Crystal	System	Functional	Remark	Result
amorphous TiO$_{2}$ surface with an OH density of 4.1 nm⁻²	MoCl5 adsorbed on a full inhibitor layer of aniline (bound by aniline + OH* → C6H6N* + H2O; 2.7 per nm²), surface cell area 1.46 nm²	transition-state theory on r2SCAN+rVV10	not checked against measurements; its electronic state is in doubt; one patch of a glass that a learned potential made; with estimated vibrations	Arrhenius activation energy E$_{a}$,des for desorption of the intact molecule, T = 400 °C 1.52 eV; log10 of the prefactor of molecular desorption in s⁻¹ at 400 °C 18.6; log10 k$_{des}$ (k$_{des}$ in s⁻¹) for desorption of the intact molecule at 250 °C 3.9; log10 k$_{des}$ (k$_{des}$ in s⁻¹) for desorption of the intact molecule at 400 °C 7.2; log10 k$_{des}$ (k$_{des}$ in s⁻¹) for desorption of the intact molecule at 550 °C 9.3
amorphous SiO$_{2}$ surface with an OH density of 4.1 nm⁻²	trichloro(cyclopentadienyl)hafnium adsorbed on a full inhibitor layer of bis(dimethylamino)dimethylsilane (bound by SiMe2(NMe2)2 + H* → SiC4H12N* + C2H7N; 2.1 per nm²), less one molecule per cell,, surface cell area 1.45 nm²	transition-state theory on ωB97M-V//r2SCAN+rVV10	not checked against measurements; one patch of a glass that a learned potential made; the reference layer relaxed to a lower form; the slab has a lower form; with estimated vibrations	Arrhenius activation energy E$_{a}$,des for desorption of the intact molecule, T = 250 °C 0.69 eV; log10 k$_{des}$ (k$_{des}$ in s⁻¹) for desorption of the intact molecule at 150 °C 9.5; log10 k$_{des}$ (k$_{des}$ in s⁻¹) for desorption of the intact molecule at 250 °C 11.1; log10 k$_{des}$ (k$_{des}$ in s⁻¹) for desorption of the intact molecule at 350 °C 12.1